Computed values

With PBEsol, we obtain for tetragonal CdCN2 [I-42d] an optical anisotropy Δn (ne − no) of 0.414.
Calculations on hexagonal YTeF [P6_3mc] (lattice fixed to that of YSeF) with PBEsol (remark: doubtful: two programs disagree under PBEsol) yield an optical anisotropy Δn (ne − no) of 0.066.
With PBEsol, we obtain for tetragonal BaSrCl4 [P4/nmm] (SL with (m, n) = (2, 2)) an optical anisotropy Δn (ne − no) of 0.004.
With r2SCAN, we obtain for trigonal KInMo2O8 [P-3m1] (remark: doubtful: two programs disagree under PBEsol) an optical anisotropy Δn (ne − no) of -0.057.
With r2SCAN, we obtain for rhombohedral NaIO3 [R3m] (remark: doubtful: two programs disagree under PBEsol) an optical anisotropy Δn (ne − no) of -0.097.
With PBEsol, we obtain for Sr3HgF8 [Pm-3m] an optical anisotropy Δn (ne − no) of 0.000.
Calculations on NaSnIrH6 [P3m1] with r2SCAN (remark: doubtful: two programs disagree under PBEsol) yield an optical anisotropy Δn (ne − no) of -0.377.
With PBEsol, we obtain for rhombohedral CaMg3C4N8 [R-3m] an optical anisotropy Δn (ne − no) of 0.523.
Calculations on tetragonal Ba2MgS2Cl2 [I4/mmm] with r2SCAN (remark: doubtful: two programs disagree under PBEsol) yield an optical anisotropy Δn (ne − no) of -0.058.
With r2SCAN, we obtain for tetragonal Sr2TiSnO6 [I4/m] (remark: doubtful) an optical anisotropy Δn (ne − no) of 0.015.
Calculations on rhombohedral AgAlSe2 [R-3m] (lattice fixed to that of AgAlS2) with PBEsol (remark: doubtful: two programs disagree under PBEsol) yield an optical anisotropy Δn (ne − no) of 0.206.
Calculations on rhombohedral ScBiAl2O6 [R3] with PBEsol yield an optical anisotropy Δn (ne − no) of -0.016.
Calculations on cubic MgBe3Se4 [P-43m] with PBEsol yield an optical anisotropy Δn (ne − no) of 0.000.
Calculations on rhombohedral GaAlB2N4 [R3m] with PBEsol yield an optical anisotropy Δn (ne − no) of 0.000.
Calculations on rhombohedral RbCd2BO3Br2 [R32] with r2SCAN (remark: doubtful: two programs disagree under PBEsol) yield an optical anisotropy Δn (ne − no) of 0.037.
With r2SCAN, we obtain for BaMgAsH [P3m1] (remark: doubtful: two programs disagree under PBEsol) an optical anisotropy Δn (ne − no) of -0.091.
Calculations on tetragonal ZrGeO4 [I4_1/amd] with PBEsol yield an optical anisotropy Δn (ne − no) of 0.108.
With PBEsol, we obtain for tetragonal TaNO [I4_1md] ((001)-plane biaxial strain: +0.75%) (remark: doubtful: two programs disagree under PBEsol) an optical anisotropy Δn (ne − no) of -0.126.
Calculations on tetragonal Sr2MoWO8 [I-4] with PBEsol yield an optical anisotropy Δn (ne − no) of 0.013.